* aqueous equilibrium [Fe(CN)4(H2O)2]⁻ + CN⁻ ⇌ [Fe(CN)5(H2O)]²⁻ + H2O, ligand, in any protonation state: cyanide: r2SCAN-D4/SMD//B3LYP-D4 with no outer waters (remark: the same calculation in ωB97M-V/SMD missed its lab check; the method's mean absolute error on like measurements is 8.8 log units) log10 of the binding constant at 25 °C 15.9
* the aqueous equilibrium [Ru(H2O)6]³⁺ + C2H6O7P2²⁻ ⇌ [Ru(C2H6O7P2)(H2O)4]⁺ + 2 H2O, ligand, in any protonation state: 1-hydroxyethane-1,1-diphosphonate: r2SCAN-D4/SMD//B3LYP-D4 with 12 explicit outer waters (remark: the same calculation in ωB97M-V/SMD missed its lab check; the method's mean absolute error on like measurements is 1.9 log units) log10 of the binding constant at 25 °C 9.6
* ligand substitution [Ru(H$_{2}$O)$_{6}$]³⁺ + C$_{2}$H$_{4}$NO$_{2}$⁻ → [Ru(C$_{2}$H$_{4}$NO$_{2}$)(H$_{2}$O)$_{4}$]²⁺ + 2 H$_{2}$O in water, ligand, in any protonation state: glycinate: ωB97M-V/SMD//B3LYP-D4 with 12 explicit outer waters (remark: this method missed its lab check; the method's mean absolute error on like measurements is 1.8 log units) log10 of the binding constant at 25 °C 12.9, standard Gibbs energy of reaction at 25 °C -73.9 kJ/mol
* aqueous equilibrium [CeF4(H2O)4]⁻ + F⁻ ⇌ [CeF5(H2O)]²⁻ + 3 H2O: ωB97M-V/SMD//B3LYP-D4 with 12 explicit outer waters (remark: this method missed its lab check; the method's mean absolute error on like measurements is 1.8 log units) log10 of the binding constant at 25 °C -2.8, standard Gibbs energy of reaction at 25 °C 15.9 kJ/mol
* substitution of H$_{3}$SiO$_{4}$⁻ for H$_{2}$O in aqueous [In(H$_{2}$O)$_{6}$]³⁺ to form [In(H$_{3}$SiO$_{4}$)(H$_{2}$O)$_{5}$]²⁺, ligand, in any protonation state: silicate: ωB97M-V/SMD//B3LYP-D4 with 12 explicit outer waters plus a DLPNO-CCSD(T) correction found without them (remark: the same calculation in ωB97M-V/SMD missed its lab check; the method's mean absolute error on like measurements is 2.3 log units) log10 of the binding constant at 25 °C 7.0
* formation of [InF$_{5}$(H$_{2}$O)]²⁻ from [InF$_{4}$(H$_{2}$O)$_{2}$]⁻ and F⁻ with loss of H$_{2}$O in aqueous solution: DLPNO-CCSD(T)/CBS//B3LYP-D4 plus ωB97M-V/SMD solvation with no outer waters (remark: the same calculation in ωB97M-V/SMD missed its lab check; the method's mean absolute error on like measurements is 9.5 log units) log10 of the binding constant at 25 °C 11.5
* reaction of [Co(H$_{2}$O)$_{6}$]²⁺ with C$_{5}$H$_{5}$N in water to give [Co(C$_{5}$H$_{5}$N)(H$_{2}$O)$_{5}$]²⁺ and H$_{2}$O, ligand, in any protonation state: pyridine: r2SCAN-D4/SMD//B3LYP-D4 with 12 explicit outer waters (remark: the same calculation in ωB97M-V/SMD missed its lab check; the method's mean absolute error on like measurements is 1.9 log units) log10 of the binding constant at 25 °C 5.1
* formation of [Cu(C$_{2}$H$_{3}$N$_{3}$)$_{2}$]⁺ from [Cu(C$_{2}$H$_{3}$N$_{3}$)(H$_{2}$O)$_{2}$]⁺ and C$_{2}$H$_{3}$N$_{3}$ in water with loss of 2 H$_{2}$O, ligand, in any protonation state: 1,2,4-triazole: ωB97M-V/SMD//B3LYP-D4 with no outer waters (remark: this method missed its lab check; the method's mean absolute error on like measurements is 8.1 log units) log10 of the binding constant at 25 °C 4.5, standard Gibbs energy of reaction at 25 °C -25.6 kJ/mol
* the aqueous equilibrium [Mn(H2O)6]²⁺ + NH3 ⇌ [Mn(NH3)(H2O)5]²⁺ + H2O: ωB97M-V/SMD//B3LYP-D4 with 12 explicit outer waters (remark: this method missed its lab check; the method's mean absolute error on like measurements is 1.8 log units) log10 of the binding constant at 25 °C 3.8, standard Gibbs energy of reaction at 25 °C -21.9 kJ/mol
* substitution of C$_{6}$H$_{4}$N$_{3}$⁻ for H$_{2}$O in aqueous [Au(H$_{2}$O)$_{4}$]³⁺ to form [Au(C$_{6}$H$_{5}$N$_{3}$)(OH)(H$_{2}$O)$_{2}$]²⁺, ligand, in any protonation state: benzotriazole: ωB97M-V/C-PCM//B3LYP-D4 with no outer waters (remark: the same calculation in ωB97M-V/SMD missed its lab check) log10 of the binding constant at 25 °C 58.5
* solution-phase equilibrium C$_{6}$H$_{4}$N$_{3}$⁻ + [Zn(H$_{2}$O)$_{6}$]²⁺ ⇌ [Zn(C$_{6}$H$_{4}$N$_{3}$)(H$_{2}$O)$_{5}$]⁺ + H$_{2}$O (solvent: water), ligand, in any protonation state: benzotriazole: r2SCAN-D4/SMD//B3LYP-D4 with no outer waters (remark: the same calculation in ωB97M-V/SMD missed its lab check; the method's mean absolute error on like measurements is 8.8 log units) log10 of the binding constant at 25 °C 7.2
* formation of [Mn(NH$_{3}$)(H$_{2}$O)$_{5}$]³⁺ from [Mn(H$_{2}$O)$_{6}$]³⁺ and NH$_{3}$ in water with loss of H$_{2}$O: ωB97M-V/SMD//B3LYP-D4 with no outer waters (remark: this method missed its lab check; the method's mean absolute error on like measurements is 8.1 log units) log10 of the binding constant at 25 °C 11.0, standard Gibbs energy of reaction at 25 °C -62.8 kJ/mol
* reaction [Cd(H$_{2}$O)$_{7}$]²⁺ + C$_{2}$H$_{3}$N$_{3}$ ⇌ [Cd(C$_{2}$H$_{3}$N$_{3}$)(H$_{2}$O)$_{5}$]²⁺ + 2 H$_{2}$O in aqueous solution, ligand, in any protonation state: 1,2,4-triazole: ωB97M-V/C-PCM//B3LYP-D4 with no outer waters (remark: the same calculation in ωB97M-V/SMD missed its lab check) log10 of the binding constant at 25 °C 3.6
* the aqueous equilibrium [Y(H2O)8]³⁺ + NH3 ⇌ [Y(NH3)(H2O)7]³⁺ + H2O: r2SCAN-D4/SMD//B3LYP-D4 with no outer waters (remark: the same calculation in ωB97M-V/SMD missed its lab check; the method's mean absolute error on like measurements is 8.8 log units) log10 of the binding constant at 25 °C 1.6
* the aqueous equilibrium [Cu(H2O)4]⁺ + C4H13N3 ⇌ [Cu(C4H13N3)(H2O)]⁺ + 3 H2O, ligand, in any protonation state: diethylenetriamine: ωB97M-V/SMD//B3LYP-D4 with 12 explicit outer waters plus a DLPNO-CCSD(T) correction found without them (remark: the same calculation in ωB97M-V/SMD missed its lab check; the method's mean absolute error on like measurements is 2.3 log units) log10 of the binding constant at 25 °C 11.7
* ligand substitution [Y(H$_{2}$O)$_{8}$]³⁺ + C$_{2}$H$_{3}$O$_{2}$⁻ → [Y(C$_{2}$H$_{3}$O$_{2}$)(H$_{2}$O)$_{6}$]²⁺ + 2 H$_{2}$O in water, ligand, in any protonation state: acetate: ωB97M-V/SMD//B3LYP-D4 with no outer waters (remark: this method missed its lab check; the method's mean absolute error on like measurements is 8.1 log units) log10 of the binding constant at 25 °C 8.0, standard Gibbs energy of reaction at 25 °C -45.8 kJ/mol
* the aqueous equilibrium [Cu(H2O)6]²⁺ + C3H4N2 ⇌ [Cu(C3H4N2)(H2O)4]²⁺ + 2 H2O, ligand, in any protonation state: imidazole: ωB97M-V/SMD//B3LYP-D4 with 12 explicit outer waters (remark: this method missed its lab check; the method's mean absolute error on like measurements is 1.8 log units) log10 of the binding constant at 25 °C 5.6, standard Gibbs energy of reaction at 25 °C -31.7 kJ/mol
* aqueous equilibrium [Au(SO3)(H2O)]⁻ + SO3²⁻ ⇌ [Au(SO3)2]³⁻ + H2O, ligand, in any protonation state: sulfite: ωB97M-V/C-PCM//B3LYP-D4 with no outer waters (remark: the same calculation in ωB97M-V/SMD missed its lab check) log10 of the binding constant at 25 °C 17.4
* ligand substitution [Ga(H$_{2}$O)$_{6}$]³⁺ + C$_{3}$H$_{6}$NO$_{3}$⁻ → [Ga(C$_{3}$H$_{6}$NO$_{3}$)(H$_{2}$O)$_{4}$]²⁺ + 2 H$_{2}$O in water, ligand, in any protonation state: L-serinate: LC-ωPBE-D3(BJ)/SMD//B3LYP-D4 with no outer waters (remark: the same calculation in ωB97M-V/SMD missed its lab check; the method's mean absolute error on like measurements is 8.8 log units) log10 of the binding constant at 25 °C 23.6
* [In(H$_{2}$O)$_{6}$]³⁺(aq) + C$_{3}$H$_{5}$NO$_{2}$S²⁻(aq) ⇌ [In(C$_{3}$H$_{5}$NO$_{2}$S)(H$_{2}$O)$_{4}$]⁺(aq) + 2 H$_{2}$O, ligand, in any protonation state: L-cysteinate: LC-ωPBE-D3(BJ)/SMD//B3LYP-D4 with no outer waters (remark: the same calculation in ωB97M-V/SMD missed its lab check; the method's mean absolute error on like measurements is 8.8 log units) log10 of the binding constant at 25 °C 40.3
* the aqueous equilibrium [Au(H2O)2]⁺ + C6H4N3⁻ ⇌ [Au(C6H4N3)(H2O)] + H2O, ligand, in any protonation state: benzotriazole: ωB97M-V/SMD//B3LYP-D4 with no outer waters (remark: this method missed its lab check; the method's mean absolute error on like measurements is 8.1 log units) log10 of the binding constant at 25 °C 18.1, standard Gibbs energy of reaction at 25 °C -103.6 kJ/mol
* solution-phase equilibrium NO$_{3}$⁻ + [Pt(H$_{2}$O)$_{4}$]²⁺ ⇌ [Pt(NO$_{3}$)(H$_{2}$O)$_{3}$]⁺ + H$_{2}$O (solvent: water), ligand, in any protonation state: nitrate: ωB97M-V/SMD//B3LYP-D4 with 12 explicit outer waters (remark: this method missed its lab check; the method's mean absolute error on like measurements is 1.8 log units) log10 of the binding constant at 25 °C 0.0, standard Gibbs energy of reaction at 25 °C -0.2 kJ/mol
* the aqueous equilibrium [Bi(H2O)8]³⁺ + NH3 ⇌ [Bi(NH3)(H2O)7]³⁺ + H2O: ωB97M-V/SMD//B3LYP-D4 with 12 explicit outer waters plus a DLPNO-CCSD(T) correction found without them (remark: the same calculation in ωB97M-V/SMD missed its lab check; the method's mean absolute error on like measurements is 2.3 log units) log10 of the binding constant at 25 °C 6.4
* addition of NH$_{3}$ to [Hg(NH$_{3}$)$_{4}$]²⁺ to form [Hg(NH$_{3}$)$_{5}$]²⁺ in aqueous solution: LC-ωPBE-D3(BJ)/SMD//B3LYP-D4 with no outer waters (remark: the same calculation in ωB97M-V/SMD missed its lab check; the method's mean absolute error on like measurements is 8.8 log units) log10 of the binding constant at 25 °C -2.4
* solution-phase equilibrium C$_{3}$H$_{5}$O$_{3}$⁻ + [Zn(H$_{2}$O)$_{6}$]²⁺ ⇌ [Zn(C$_{3}$H$_{5}$O$_{3}$)(H$_{2}$O)$_{5}$]⁺ + H$_{2}$O (solvent: water), ligand, in any protonation state: L-lactate: ωB97M-V/SMD//B3LYP-D4 with no outer waters (remark: this method missed its lab check; the method's mean absolute error on like measurements is 8.1 log units) log10 of the binding constant at 25 °C 5.1, standard Gibbs energy of reaction at 25 °C -28.9 kJ/mol
* reaction of [Fe(NH$_{3}$)$_{3}$(H$_{2}$O)$_{3}$]²⁺ with NH$_{3}$ in water to give [Fe(NH$_{3}$)$_{4}$(H$_{2}$O)$_{2}$]²⁺ and H$_{2}$O: ωB97M-V/C-PCM//B3LYP-D4 with no outer waters (remark: the same calculation in ωB97M-V/SMD missed its lab check; a species may have a lower form) log10 of the binding constant at 25 °C 2.7
* substitution of C$_{2}$H$_{2}$N$_{3}$⁻ for H$_{2}$O in aqueous [Ga(H$_{2}$O)$_{6}$]³⁺ to form [Ga(C$_{2}$H$_{3}$N$_{3}$)(OH)(H$_{2}$O)$_{4}$]²⁺, ligand, in any protonation state: 1,2,3-triazole: ωB97M-V/C-PCM//B3LYP-D4 with no outer waters (remark: the same calculation in ωB97M-V/SMD missed its lab check) log10 of the binding constant at 25 °C 26.7
* solution-phase equilibrium C$_{6}$H$_{4}$N$_{3}$⁻ + [Cd(H$_{2}$O)$_{7}$]²⁺ ⇌ [Cd(C$_{6}$H$_{4}$N$_{3}$)(H$_{2}$O)$_{5}$]⁺ + 2 H$_{2}$O (solvent: water), ligand, in any protonation state: benzotriazole: r2SCAN-D4/SMD//B3LYP-D4 with no outer waters (remark: the same calculation in ωB97M-V/SMD missed its lab check; the method's mean absolute error on like measurements is 8.8 log units) log10 of the binding constant at 25 °C 7.8
* the aqueous equilibrium [Ga(H2O)6]³⁺ + C2H3N ⇌ [Ga(C2H3N)(H2O)5]³⁺ + H2O, ligand, in any protonation state: acetonitrile: PBE0-D3(BJ)/SMD//B3LYP-D4 with 12 explicit outer waters (remark: the same calculation in ωB97M-V/SMD missed its lab check; the method's mean absolute error on like measurements is 2.2 log units; a structure keeps a stray imaginary mode) log10 of the binding constant at 25 °C -0.7
* aqueous equilibrium [Cu(H2O)4]⁺ + C10H12N2O8⁴⁻ ⇌ [Cu(C10H12N2O8)(H2O)]³⁻ + 3 H2O, ligand, in any protonation state: ethylenediaminetetraacetate: r2SCAN-D4/SMD//B3LYP-D4 with no outer waters (remark: the same calculation in ωB97M-V/SMD missed its lab check; the method's mean absolute error on like measurements is 8.8 log units) log10 of the binding constant at 25 °C 25.5
* the aqueous equilibrium [Sr(H2O)9]²⁺ + C4H4O6²⁻ ⇌ [Sr(C4H4O6)(H2O)6] + 3 H2O, ligand, in any protonation state: L-tartrate: PBE0-D3(BJ)/SMD//B3LYP-D4 with 12 explicit outer waters (remark: the same calculation in ωB97M-V/SMD missed its lab check; the method's mean absolute error on like measurements is 2.2 log units) log10 of the binding constant at 25 °C 2.4
* aqueous equilibrium [CeF5(H2O)2]⁻ + F⁻ ⇌ [CeF6]²⁻ + 2 H2O: ωB97M-V/SMD//B3LYP-D4 with 12 explicit outer waters (remark: this method missed its lab check; the method's mean absolute error on like measurements is 1.8 log units) log10 of the binding constant at 25 °C -0.4, standard Gibbs energy of reaction at 25 °C 2.1 kJ/mol